1. beta-Si3N4 (P63/m), Os on Si's site, net spin 0 μB at charge 0 and 1 μB at charge -1: HISS (remark: such barriers missed their lab check, and real ones can be far lower) Marcus capture barrier (electron capture at charge 0) 1.00 eV
2. aqueous equilibrium [TeF5]⁻ + F⁻ ⇌ [TeF6]²⁻: DLPNO-CCSD(T)/CBS//B3LYP-D4 plus ωB97M-V/SMD solvation with no outer waters (remark: the same calculation in ωB97M-V/SMD missed its lab check; the method's mean absolute error on like measurements is 9.5 log units) log10 of the binding constant at 25 °C -5.4
3. amorphous hydrogenated silicon nitride (SiN:H) with 20 atomic percent hydrogen (simulation cell Si44N62H26), reaction Si-H + CH3OH → Si-OCH3 + H2 of one molecule with one Si-H bond, for a single site chosen for its low-energy transition state, bond length 1.48 Å, the Si under attack bound to 1 H and 3 N and the departing H to 1 Si: rev-vdW-DF2 on r²SCAN+rVV10 geometries (remark: the same calculation in r2SCAN+rVV10 missed its lab check on reaction energies; the glass is a bond-switching model) reaction energy (from the free gas and the empty glass, with the by-product removed to the gas, negative if favourable) -1.38 eV
4. Pd_2 cluster adsorbed on the α-cristobalite SiO2(101) surface at a coverage of 4.9 single silanols/nm², most favorable adsorption geometry found, cluster unreacted with the surface: r²SCAN+rVV10 (remark: this method missed its lab check) binding energy per atom against isolated adatoms (positive if bound) 0.26 eV, energy to detach one atom as an isolated adatom 0.52 eV, binding energy per atom against free atoms (positive if bound) 1.72 eV